- WTeS (C2/m, no. 12): PBE hole effective mass m_h* harmonically averaged over directions 0.932 m_e
- Zr₂GeSi₃N₈ (R3m, no. 160): PBEsol (remark: doubtful) hole effective mass m_h* harmonically averaged over directions 0.600 m_e
- Al8P4SbAs3 (R3m): PBEsol hole effective mass m_h* harmonically averaged over directions 0.260 m_e, mixing enthalpy with respect to R3m Al₂PAs and R3m Al₂PSb 8.802 meV atom⁻¹
- InAl₃AsPSb₂ (Cm, no. 8): PBEsol hole effective mass m_h* harmonically averaged over directions 0.166 m_e, Voigt–Reuss–Hill shear modulus 31.65 GPa, modulus of elasticity (Hill average) 80.89 GPa, maximum zone-centre vibrational frequency of the computational cell 382.4 cm⁻¹